- trigonal GaAlP₂ in P3m1, no. 156, (112̄0) face, 3.9 Å film: PET-OMat-S (machine-learned potential) surface formation energy 0.62 J/m2
- CuCrTe2 in P-4m2, sheet, 3 layers: rev-vdW-DF2 mean nearest-neighbour (NN) spacing 2.633 Å, out-of-plane distance between the outermost atoms 15.56 Å, average spacing between adjacent layers 6.069 Å
- monoclinic In₂Ga₃AlSb₅As in Cm, no. 8: DFT-PBEsol atomic volume 29.5 Å^3/atom
- orthorhombic lead(II) oxide, 2D sheet, 1 layer: PBE+D3(BJ) mean nearest-neighbour (NN) spacing 2.246 Å, out-of-plane distance between the outermost atoms 2.723 Å, length of lattice vector a 4.783 Å, cell length b 5.607 Å
- cubic WMn₂Sn in Fm3̄m, no. 225, (110) face, 8.6 Å film: DFT-r2SCAN (remark: doubtful: it includes the strain energy of another functional's geometry) surface formation energy 2.26 J/m2
- orthorhombic AuCuAl₄ in Cmme, no. 67, (110) face, 4.4 Å film: DFT-PBEsol (remark: doubtful) density of states at the Fermi level 0.759 states/eV per atom
- orthorhombic Y₃Ru in Pnma, no. 62, (010) face, 4.5 Å film: DFT-HSE06 vacuum work function 2.67 eV
- Na2H6SnO6 in R-3, sheet, 1 layer: r2SCAN+D3(BJ) (remark: doubtful: it includes the strain energy of another functional's geometry) cleaving energy 0.53 J/m2